Calculated properties

DFT-r2SCAN run on Sr2MgPd4Sn3 [P-4m2] finished: quadrupole coupling size (Mg) = 4.97 MHz, highest NQR line (Mg) = 1.49 MHz
r2SCAN+U+rVV10 run on KDyVCl6 [P-31c, #163] finished: field gradient Vzz (K) = -0.63 ×10²¹ V/m², field gradient's asymmetry (K) = 0.00, quadrupole coupling size (K) = 0.916 MHz, highest NQR line (K) = 0.458 MHz, field gradient Vzz (V) = -0.159 ×10²¹ V/m², field gradient's asymmetry (V) = 0.00